First-principles data

We ran DFT-r2SCAN on La8PtSn2 in C2/m and found that its width of hyperbolic range is 0.00 eV and its mean interband ε2 from 800 to 2500 nm is 43.